Crystal & Case & Theory & Remark & Thermodynamically stable charge state for E_F at the GaN valence band maximum [e] & Thermodynamically stable charge state at E_F = E_CBM in GaN [e] \\
\hline
interstitial H near the interface of SiO2 on the polar faces of GaN & 1.6 Å into the amorphous SiO2 from interface 1, the Ga face, (0001), of GaN against SiO2, bonded to 1 O at charge +1, bonded to 1 Ga at charge -1 & HISS & one site in one model; shallow levels aren't counted & 1 & -1 \\
an N dangling bond (backed by three Ga) with S in place of the N near the interface of Si3N4 on the polar faces of GaN & 1.0 Å into the GaN from interface 2, the N face, (000-1), of GaN against Si3N4 & HISS & one site in one model; shallow levels aren't counted; the carrier is trapped on other atoms nearby & 2 & 0.00 \\
Mg at the Ga site near the GaN(0001) interface with Al2O3 on top & distance from interface 1 6.2 Å, within GaN, (0001) Ga-face in contact with Al2O3 & hybrid DFT (HSE06) & one site in one model; shallow levels aren't counted & 0.00 & -1 \\
Ga vacancy near the GaN(0001)/HfO2 interface & 1.6 Å into GaN from interface 2, N-polarity (000-1) face of GaN touching HfO2, 4 bonds to N & TASK & one site in one model; shallow levels aren't counted; the defect moves or rebonds away from this site; includes a wider rearrangement of the stack & 4 & -3 \\